Simulation summary

Compound; Symmetry; System; Method; Remark; Result; expt.
YMoO3; Pnma, orthorhombic; -; r²SCAN+U; -; "spin-spiral stabilization energy relative to the most stable collinear configuration 0.0 meV per magnetic atom; portion of the energy cost of twisting the magnetic order offset by frustrated couplings 10 %; canting angle from collinear alignment of the spin spiral's closest spins that rotate relative to each other 0.00 deg; spin-spiral twist rate q 0 ° per nm"; -
Mg6GeO8; Fm-3m, cubic; -; HSE06; -; volume 9.8 Å³ per atom; -
Sc3TiN4; Cmmm, orthorhombic; -; the RPA on the bulk modulus (on r²SCAN's orbitals); -; B_RPA 230 GPa; -
Rh4SiAs3; Pm; -; r2SCAN; -; heat of formation -0.62 eV/atom; -
InGaN2; I-42d, tetragonal; (102)-oriented surface; r2SCAN; -; surface formation energy 1.72 J/m²; -
inverse trirutile Cr2WO6; P42/mnm, tetragonal; -; HSE06; -; net spin moment 0.00 μ_B/atom; -
fluor-topaz (Al2SiO4F2); -; -; HSE06; -; theoretical electronic band gap 8.08 eV; -
BeSO4; I-4; (100) surface; r2SCAN; -; IP 9.10 eV; -
YCo4B4; P42/nmc, tetragonal; -; r2SCAN; -; "shear modulus of elasticity 117 GPa; Young's modulus (Y) 302 GPa"; -
K2Cu(C2O4)2·4H2O; P21/c; -; r²SCAN+rVV10; the magnetic order is undecided; net spin moment 0.04 μ_B/atom; -
SbB3O6; C2, monoclinic; -; derived from diffusion Monte Carlo on cohesion (with LDA's fixed nodes) and from the RPA on formation and cohesion (on r²SCAN's orbitals); -; amount by which the random phase approximation underestimates the cohesive energy 0.34 eV/atom; -
BaSr3SbAsO; I4mm, tetragonal; -; r2SCAN; -; bulk modulus B 43 GPa; -
cubic Laves phase NaPt2; -; (100)-oriented surface; r2SCAN; -; work function 4.44 eV; -
DyV2Ga4; I4/mmm, tetragonal; (211)-oriented surface; r2SCAN; -; work function 4.14 eV; -
TlAgO2; R-3m, rhombohedral; -; the relaxation of a second structure type (r²SCAN); -; "ΔE_g (DFT) on going to the chalcopyrite phase 0.00 eV; volume difference of the chalcopyrite polymorph relative to the original structure -1.2 %"; -
Co7Ge; Pmm2; -; r2SCAN; -; "mass per unit volume 9.15 g/cm^3; formation energy with respect to competing phases 54 meV/atom; cohesion energy 4.59 eV/atom; density of states at the Fermi level 0.66 per eV per atom"; -
Al4SiC4; Pnma, orthorhombic; (001)-oriented surface; r2SCAN; -; surface formation energy 1.95 J/m²; -
FeCo2; P4/mmm; -; r²SCAN with spin-orbit coupling in second variation; -; μ_orb of the most magnetic atom (r2SCAN) 0.046 μ_B; -
Si2BP; P2221, orthorhombic; -; r²SCAN+rVV10; -; volume 15.4 Å³ per atom; -
BeSiAsP; Cc, monoclinic; -; r2SCAN; -; net spin moment 0.00 μ_B/atom; -
La3AlO6; Cmc21, orthorhombic; -; r²SCAN+U; -; bulk modulus B 125 GPa; -
CoMnN2; R3m; -; r²SCAN+DMFT at 600 K; -; relative DMFT spectral weight of the magnetic ions at the poorer gap edge (taken as 0 for no gap or a gap set by a wide band) 0.00 %; -
Hf3Fe2Si3; Cmcm, orthorhombic; (130)-oriented surface, no spin; PBEsol; -; surface formation energy 2.31 J/m²; -
Ti2Zn2In; P4/m, tetragonal; -; r2SCAN; -; net spin moment 0.00 μ_B/atom; -
ZnZr6N3; P21/m, monoclinic; (100)-oriented surface; r2SCAN; -; surface formation energy 1.69 J/m²; -
disodium hexafluoroiridate; P-31m, trigonal; -; HSE06; -; theoretical electronic band gap 2.20 eV; -
LiCaFeF6; P-31c; -; HSE06; -; heat of formation -3.26 eV/atom; -
Sb2Si3O9; P63/m, hexagonal; -; diffusion Monte Carlo on cohesion (with LDA's fixed nodes); -; E_coh (DMC) 5.65 eV/atom; -
Sc2Mo; P4/nmm; -; PBEsol; -; "mass per unit volume 5.04 g/cm^3; formation energy with respect to competing phases 26 meV/atom; density of states at the Fermi level 1.33 per eV per atom"; -
LiLa2NbO6; P21/c; -; HSE06; -; volume 12.9 Å³ per atom; -
C14 ZrFe2; P63/mmc, hexagonal; -; r2SCAN; -; heat of formation -0.20 eV/atom; ZrFe2 (Fd-3m): formation enthalpy -75 kJ/mol
orthorhombic inverse perovskite Sr3SiO; -; -; r2SCAN; -; "shear modulus of elasticity 36 GPa; Young's modulus (Y) 87 GPa"; -